Computed values

| formula | system | method | remark | result |
|---|---|---|---|---|
| CO2(ads) on a-Al2O3, OH site density 7.2 /nm² | adsorbed as the whole molecule, 0.90 per square nanometre | r2SCAN+rVV10 | one small patch, and a learned potential made the glass; the surface is metastable, as it has a lower form; at best metastable, as a reacted form is lower in r2SCAN+rVV10 | d_min(H···O) for O-H···O hydrogen bonds donated by the surface 2.15 Å; maximum change in C–O bond length upon adsorption 0.001 Å |
| hexamethyldisiloxane adsorbed on α-cristobalite SiO2(101) with 4.9 single silanols per nm² | adsorbed as the whole molecule, 0.61 per square nanometre | r2SCAN+rVV10 | - | d_min(H···O) for O-H···O hydrogen bonds donated by the surface 1.75 Å; maximum change in Si–O bond length upon adsorption 0.031 Å; maximum change in Si–C bond length upon adsorption -0.011 Å |